First-principles data

Within r2SCAN molecular dynamics, the Ga recoil in GaP (F4̄3m) (struck atom bonded to 4 P, 144 atoms per cell, 0 K, momentum transfer along [-1 0.15 0.55], 46° off the direction to a bonded atom, P lying 4.4 Å downrange at a lateral offset of 1.1 Å) is found to have a maximum displacement of the primary knock-on atom after a recoil of 6.91 eV of 2.10 angstrom, a maximum displacement of the primary knock-on atom after a recoil of 8.29 eV of 2.34 angstrom, a maximum displacement of the primary knock-on atom after a recoil of 9.95 eV of 2.57 angstrom, a maximum displacement of the primary knock-on atom after a recoil of 11.9 eV of 2.79 angstrom, a maximum displacement of the primary knock-on atom after a recoil of 14.3 eV of 3.11 angstrom and a maximum displacement of the primary knock-on atom after a recoil of 17.2 eV of 3.56 angstrom.